At the r²SCAN level, an O atom (bonded to 3 Ga; 3.13 Å from the defect) at an O vacancy with one H 2.5 Å away (charge -1; as H on metal; the missing O was bonded to 3 Ga; the metals nearest to the vacant site are Ga at 1.1 Å, Ga at 1.6 Å, Ga at 2.5 Å, Ga at 3.1 Å and Ga at 3.4 Å) in Ga2O3 with an amorphous structure (remark: such values missed their lab check; a learned potential made the glass; metals trap two of the electrons) shows a quadrupole coupling C_Q of ¹⁷O of 6.16 MHz and a field-gradient asymmetry η of 0.42.

According to LAK on r2SCAN geometries, an O atom (bonded to 1 Ga and 3 Zn at 1.92 to 2.11 Å) in amorphous Ga-Zn-O with Ga:Zn = 1:5 (quenched, defect-free, sample ID 6) (remark: such values missed their lab check; a learned potential made the glass) has a quadrupole coupling C_Q of ¹⁷O of -2.75 MHz.

At the LAK on r2SCAN geometries level, an O atom (bonded to 3 In and 1 Ga; 3.51 Å from the defect) at an O vacancy with one H 4.4 Å away (charge +1; as H on metal; the missing O was bonded to 1 In and 2 Ga; the metals nearest to the vacant site are Ga at 2.1 Å, Ga at 2.5 Å, In at 2.7 Å, In at 3.1 Å and Ga at 3.2 Å) in amorphous In-Ga-O with In:Ga = 2:1 (remark: such values missed their lab check; a learned potential made the glass) shows a quadrupole coupling C_Q of ¹⁷O of 3.06 MHz.

At the LAK on r2SCAN geometries level, an O atom (bonded to 2 In and 2 Zn; 2.67 Å from the defect) at interstitial H (charge -1; as H on metal; nearest metals In at 1.9 Å, In at 1.9 Å, In at 3.1 Å, In at 3.3 Å and Zn at 3.4 Å) in amorphous In-Zn-O with In:Zn = 5:1 (remark: such values missed their lab check; a learned potential made the glass; usually not the lowest form at this charge) shows a quadrupole coupling C_Q of ¹⁷O of -2.21 MHz.

At the LAK on r2SCAN geometries level, an O atom (bonded to 2 Ga and 1 Zn; 3.50 Å from the defect) at an O vacancy with one H 3.5 Å away (charge -1; as H on metal; the missing O was bonded to 2 Ga and 1 Zn; the metals nearest to the vacant site are Ga at 1.3 Å, Ga at 1.8 Å, Zn at 2.1 Å, Ga at 3.2 Å and Ga at 3.5 Å) in amorphous Ga-Zn oxide (Ga:Zn = 2:1) (remark: such values missed their lab check; a learned potential made the glass; metals trap two of the electrons) shows a quadrupole coupling C_Q of ¹⁷O of 2.83 MHz.

At the LAK on r2SCAN geometries level, an O atom (bonded to 2 In and 1 Ga; 2.49 Å from the defect) at an O vacancy (charge +2; the missing O was bonded to 1 In, 2 Ga and 1 Zn; nearest metals Zn at 2.2 Å, Ga at 2.3 Å, Ga at 2.3 Å, In at 2.5 Å and Ga at 3.3 Å) in amorphous In-Ga-Zn-O (In:Ga:Zn = 2:3:1) (remark: such values missed their lab check; a learned potential made the glass; includes a lasting rearrangement of the glass) shows a quadrupole coupling C_Q of ¹⁷O of 4.33 MHz.

At the r²SCAN level, an O atom (bonded to 3 In and 1 Zn; 3.48 Å from the defect) at an O vacancy holding one H (charge -1; as H on metal; the missing O was bonded to 1 Ga and 3 Zn; nearest metals Zn at 1.6 Å, Zn at 1.8 Å, Ga at 1.9 Å, Zn at 2.0 Å and In at 3.4 Å) in amorphous InGaZnO4 (remark: such values missed their lab check; a learned potential made the glass; metals trap two of the electrons, and in HSE06 such forms are almost never as stable as charge +1) shows a quadrupole coupling C_Q of ¹⁷O of -3.08 MHz and a field-gradient asymmetry η of 0.30.

According to r²SCAN, an O atom (bonded to 2 Ga and 2 Zn; to 2 Ga and 1 Zn without the defect; 3.54 Å from the defect) at an O vacancy holding two H (charge +2; as one H on metal and a hydroxyl; the missing O was bonded to 2 Ga and 1 Zn; nearest metals Ga at 1.9 Å, Ga at 1.9 Å, Ga at 3.5 Å, Zn at 3.8 Å and Ga at 3.8 Å) in amorphous Ga-Zn-O with Ga:Zn = 1:1 (remark: such values missed their lab check; a learned potential made the glass; includes a lasting rearrangement of the glass) has a quadrupole coupling C_Q of ¹⁷O of 4.87 MHz and a field-gradient asymmetry η of 0.35.

According to LAK on r2SCAN geometries, an O atom (bonded to 4 Zn; 2.83 Å from the defect) at an O vacancy holding two H (charge 0; as two H on metals; the missing O was bonded to 2 In and 2 Zn; nearest metals Zn at 1.9 Å, In at 2.4 Å, Zn at 2.6 Å, In at 2.8 Å and Zn at 3.0 Å) in amorphous In-Zn-O with In:Zn = 1:2 (remark: such values missed their lab check; a learned potential made the glass) has a quadrupole coupling C_Q of ¹⁷O of -3.71 MHz.

According to LAK on r2SCAN geometries, an O atom (bonded to 1 In and 2 Ga at 1.97 to 2.11 Å) in amorphous In-Ga oxide (In:Ga = 1:2) (defect-free, quenched sample 3) (remark: such values missed their lab check; a learned potential made the glass) has a quadrupole coupling C_Q of ¹⁷O of 3.58 MHz.

According to HSE06 on r2SCAN geometries, an O atom (bonded to 2 In, 1 Ga and 1 Zn; 3.03 Å from the defect) at interstitial H (charge +1; as a hydroxyl; nearest metals Zn at 2.4 Å, Zn at 2.5 Å, In at 2.6 Å, Ga at 2.6 Å and Ga at 2.8 Å) in amorphous In-Ga-Zn-O (In:Ga:Zn = 4:1:1) (remark: such values missed their lab check; a learned potential made the glass) has a quadrupole coupling C_Q of ¹⁷O of 1.95 MHz.

According to HSE06 on r2SCAN geometries, an O atom (bonded to 3 In and 1 Zn; 2.89 Å from the defect) at interstitial H (charge -1; as H on metal; nearest metals In at 1.9 Å, In at 2.1 Å, Zn at 2.7 Å, Zn at 2.9 Å and In at 3.1 Å) in amorphous In-Ga-Zn-O (In:Ga:Zn = 5:1:6) (remark: such values missed their lab check; a learned potential made the glass; usually not the lowest form at this charge) has a quadrupole coupling C_Q of ¹⁷O of 2.21 MHz.

At the r2SCAN with semicore states level, an O atom (bonded to 3 Ga at 1.86 to 1.90 Å) (the highest in coupling of 3 such) in amorphous Ga-Zn-O with Ga:Zn = 5:1 (quenched, defect-free, sample ID 7) (remark: such values missed their lab check; a learned potential made the glass) shows a quadrupole coupling C_Q of ¹⁷O of 6.28 MHz.

According to HSE06 on r2SCAN geometries, an O atom (bonded to 2 Ga; 3.69 Å from the defect) at interstitial H (charge +1; as a hydroxyl; nearest metals Ga at 2.3 Å, Ga at 2.5 Å, Ga at 2.5 Å, Ga at 2.7 Å and Ga at 3.2 Å) in amorphous In-Ga-O with In:Ga = 1:5 (remark: such values missed their lab check; a learned potential made the glass) has a quadrupole coupling C_Q of ¹⁷O of -6.92 MHz.

According to r2SCAN with semicore states, an O atom (bonded to 1 In, 1 Ga and 2 Zn at 1.85 to 2.30 Å) in amorphous In-Ga-Zn-O (In:Ga:Zn = 2:1:3) (quenched, defect-free, sample ID 7) (remark: such values missed their lab check; a learned potential made the glass) has a quadrupole coupling C_Q of ¹⁷O of 1.84 MHz.

At the HSE06 on r2SCAN geometries level, an O atom (bonded to 4 In; 2.99 Å from the defect) at an O vacancy (charge +2; the missing O was bonded to 4 In; nearest metals In at 2.2 Å, In at 2.4 Å, In at 2.7 Å, In at 2.7 Å and In at 3.3 Å) in amorphous In-Ga-O with In:Ga = 3:1 (remark: such values missed their lab check; a learned potential made the glass; includes a lasting rearrangement of the glass) shows a quadrupole coupling C_Q of ¹⁷O of -3.94 MHz.

At the r²SCAN level, an O atom (bonded to 1 Ga and 2 Zn; 3.70 Å from the defect) at interstitial H (charge -1; as H on metal; nearest metals Zn at 1.6 Å, Ga at 2.9 Å, Zn at 3.0 Å, Zn at 3.2 Å and Ga at 3.4 Å) in amorphous Ga-Zn oxide (Ga:Zn = 1:2) (remark: such values missed their lab check; a learned potential made the glass; usually not the lowest form at this charge) shows a quadrupole coupling C_Q of ¹⁷O of 5.49 MHz and a field-gradient asymmetry η of 0.18.

According to LAK on r2SCAN geometries, an O atom (bonded to 1 In, 1 Ga and 1 Zn; 3.16 Å from the defect) at an O vacancy (charge 0; the missing O was bonded to 1 Ga and 3 Zn; nearest metals Ga at 1.6 Å, Zn at 1.7 Å, Zn at 1.8 Å, Zn at 2.7 Å and Zn at 3.0 Å) in amorphous In-Ga-Zn oxide (In:Ga:Zn = 1:3:6) (remark: such values missed their lab check; a learned potential made the glass) has a quadrupole coupling C_Q of ¹⁷O of 5.01 MHz.

At the LAK on r2SCAN geometries level, an O atom (bonded to 1 In and 2 Zn; to 1 In and 3 Zn without the defect; 3.26 Å from the defect) at interstitial H (charge -1; as a hydroxyl; nearest metals Zn at 2.3 Å, Zn at 2.4 Å, Zn at 2.5 Å, Zn at 2.5 Å and Zn at 2.5 Å) in amorphous In-Zn-O with In:Zn = 1:3 (remark: such values missed their lab check; a learned potential made the glass; it may ionize in a larger cell; metals trap two of the electrons, and in HSE06 such forms are almost never as stable as charge +1) shows a quadrupole coupling C_Q of ¹⁷O of 4.22 MHz.

According to LAK on r2SCAN geometries, an O atom (neighbours Ga at 2.04 Å (which has 5 O), Zn at 2.06 Å (4 O), In at 2.11 Å (4 O), In at 2.26 Å (6 O); 2.77 Å from the defect) at an O vacancy (charge +2; the missing O was bonded to 1 In, 1 Ga and 1 Zn; nearest metals In at 2.3 Å, Zn at 2.7 Å, Zn at 2.7 Å, Ga at 3.2 Å and Ga at 3.4 Å) in amorphous In-Ga-Zn-O (In:Ga:Zn = 4:2:3) (remark: such values missed their lab check; a learned potential made the glass; includes a lasting rearrangement of the glass) has a quadrupole coupling C_Q of ¹⁷O of -3.34 MHz and a field-gradient asymmetry η of 0.19.

According to LAK on r2SCAN geometries, an O atom (neighbours Ga at 1.85 Å (which has 4 O), Ga at 1.87 Å (4 O), Zn at 1.94 Å (3 O); 2.62 Å from the defect) at an O vacancy (charge 0; the missing O was bonded to 2 In, 1 Ga and 1 Zn; nearest metals Zn at 1.7 Å, In at 2.1 Å, In at 2.1 Å, Ga at 2.5 Å and In at 3.3 Å) in amorphous In-Ga-Zn-O (In:Ga:Zn = 1:2:1) (remark: such values missed their lab check; a learned potential made the glass; the sign means little, as η is near 1) has a quadrupole coupling C_Q of ¹⁷O of -4.20 MHz and a field-gradient asymmetry η of 0.98.

At the LAK on r2SCAN geometries level, an O atom (bonded to 3 In and 1 Zn; 3.21 Å from the defect) at interstitial H (charge +1; as a hydroxyl; nearest metals In at 2.5 Å, In at 2.6 Å, Zn at 2.6 Å, In at 2.7 Å and Zn at 2.7 Å) in amorphous In-Ga-Zn-O (In:Ga:Zn = 5:1:3) (remark: such values missed their lab check; a learned potential made the glass) shows a quadrupole coupling C_Q of ¹⁷O of 1.86 MHz.

At the r2SCAN with semicore states level, an O atom (bonded to 1 In and 2 Ga at 1.85 to 2.21 Å) in amorphous In-Ga-Zn-O (In:Ga:Zn = 1:4:1) (quenched, defect-free, sample ID 7) (remark: such values missed their lab check; a learned potential made the glass) shows a quadrupole coupling C_Q of ¹⁷O of 5.38 MHz.

At the r2SCAN with semicore states level, an O atom (bonded to 1 In and 3 Ga at 1.88 to 2.39 Å) in amorphous In-Ga-Zn-O (In:Ga:Zn = 1:3:2) (quenched, defect-free, sample ID 8) (remark: such values missed their lab check; a learned potential made the glass) shows a quadrupole coupling C_Q of ¹⁷O of 3.13 MHz.